First-principles data

Sr2SeS (P4/mmm) by HSE06 (remark: doubtful: it includes the strain energy of another functional's geometry) => energy of mixing from SrS and SrSe in the Fm-3m structure 14.37 meV/atom